Simulation summary

Task: estimate the r2SCAN meta-GGA result for MgIr4Al3 intermetallic in P4/mmm.
Answer: density of states at the Fermi energy 0.13 per eV per atom

Q: What does r2SCAN meta-GGA give for Ti4MoGe3 in I4/mcm?
A: The density of states at the Fermi energy is 0.50 per eV per atom.

Task: estimate the r2SCAN meta-GGA result for BiInTaO6 in P42nm.
Answer: density of states at the Fermi energy 0.19 per eV per atom

Task: estimate the r2SCAN meta-GGA result for SrFeAuP in P4/nmm.
Answer: density of states at the Fermi energy 0.33 per eV per atom

Q: What does r2SCAN meta-GGA give for Ta4WC5 (tantalum tungsten carbide) in R-3m?
A: The density of states at the Fermi energy is 0.35 per eV per atom.

Q: What does r2SCAN meta-GGA give for ScNiSi3 (scandium nickel silicide) in Cmmm?
A: The density of states at the Fermi energy is 0.24 per eV per atom.

Q: What does r2SCAN meta-GGA give for zeta-dimanganese nitride?
A: The density of states at the Fermi energy is 0.35 per eV per atom.

Q: What does r2SCAN meta-GGA give for manganese aluminum in Pmma?
A: The density of states at the Fermi energy is 0.47 per eV per atom.

Task: estimate the r2SCAN meta-GGA result for ordered Sr0.5Ca0.5Ir in Amm2.
Answer: density of states at the Fermi energy 0.44 per eV per atom

Q: What does r2SCAN meta-GGA give for Ti3N2S in P63/mmc?
A: The density of states at the Fermi energy is 0.33 per eV per atom.

Task: estimate the r2SCAN meta-GGA result for Sc2Zr2Co3 intermetallic in I213.
Answer: density of states at the Fermi energy 0.70 per eV per atom

Q: What does r2SCAN+rVV10 give for Rb3Pb2NpTe6 in C2/m?
A: The density of states at the Fermi energy is 0.40 per eV per atom.

Q: What does r2SCAN+rVV10 give for Fr6At2Br3 in C2/m?
A: The density of states at the Fermi energy is 0.19 per eV per atom.

Task: estimate the r2SCAN meta-GGA result for Ti2CuGa intermetallic in P4/mmm.
Answer: density of states at the Fermi energy 0.51 per eV per atom

Q: What does r2SCAN meta-GGA give for LaCo2AlC in Cmcm?
A: The density of states at the Fermi energy is 0.56 per eV per atom.

Task: estimate the r2SCAN meta-GGA result for Ca2Fe6P5 (calcium iron phosphide) in I4/mmm.
Answer: density of states at the Fermi energy 0.35 per eV per atom

Task: estimate the r2SCAN meta-GGA result for Fe2Rh7Pt2 intermetallic in P-1.
Answer: density of states at the Fermi energy 1.07 per eV per atom

Task: estimate the r2SCAN meta-GGA result for Pt2MnAl intermetallic in P4/mmm.
Answer: density of states at the Fermi energy 0.20 per eV per atom

Q: What does r2SCAN meta-GGA give for Ti3GaC (titanium gallium carbide) in Pmmm?
A: The density of states at the Fermi energy is 0.54 per eV per atom.

Q: What does r2SCAN meta-GGA give for Zn2Ga intermetallic in Cmcm?
A: The density of states at the Fermi energy is 0.27 per eV per atom.

Task: estimate the r2SCAN meta-GGA result for Sr2CuAu4Ga3 in P-4m2.
Answer: density of states at the Fermi energy 0.44 per eV per atom

Task: estimate the r2SCAN meta-GGA result for Ta2Ni3Rh3 in Pmmm.
Answer: density of states at the Fermi energy 0.51 per eV per atom

Task: estimate the r2SCAN meta-GGA result for Ca2MnPt7P3 (calcium manganese platinum phosphide) in I-4m2.
Answer: density of states at the Fermi energy 0.31 per eV per atom

Q: What does r2SCAN meta-GGA give for HfTi3Bi3 intermetallic in R-3?
A: The density of states at the Fermi energy is 0.44 per eV per atom.

Q: What does r2SCAN meta-GGA give for YPd3Ga2 in P63/mmc?
A: The density of states at the Fermi energy is 0.39 per eV per atom.

Q: What does r2SCAN meta-GGA give for Ag2AuSb (silver gold antimonide) in P4/mmm?
A: The density of states at the Fermi energy is 0.30 per eV per atom.

Q: What does r2SCAN+rVV10 give for La2CuBi4 intermetallic in P-4m2?
A: The density of states at the Fermi energy is 0.42 per eV per atom.

Task: estimate the r2SCAN meta-GGA result for HfNiIr2 in P4/mmm.
Answer: density of states at the Fermi energy 0.64 per eV per atom

Task: estimate the r2SCAN meta-GGA result for MnCu5 intermetallic in C2/m.
Answer: density of states at the Fermi energy 0.35 per eV per atom

Task: estimate the r2SCAN meta-GGA result for Sc6CoZn3 intermetallic in P21/m.
Answer: density of states at the Fermi energy 0.62 per eV per atom

Q: What does r2SCAN meta-GGA give for La6PdSn2 in P-62m?
A: The density of states at the Fermi energy is 0.90 per eV per atom.

Task: estimate the r2SCAN meta-GGA result for Pd3PtAu6 intermetallic in P21/m.
Answer: density of states at the Fermi energy 0.40 per eV per atom